According to transition-state theory with Eckart tunneling on PBE0-D3(BJ)//ωB97X-D3(BJ), the reaction of ZrCl4 with SiHCl3 to form Zr(SiCl3)Cl3 and HCl in the gas phase (remark: not checked against measurements) has a log10 k at 100 °C (high-pressure limit, k in cm³ molecule⁻¹ s⁻¹) of -39.2, a log10 k at 200 °C (high-pressure limit, k in cm³ molecule⁻¹ s⁻¹) of -33.9, a log10 k at 300 °C (high-pressure limit, k in cm³ molecule⁻¹ s⁻¹) of -30.5 and a log10 k at 400 °C (high-pressure limit, k in cm³ molecule⁻¹ s⁻¹) of -28.0.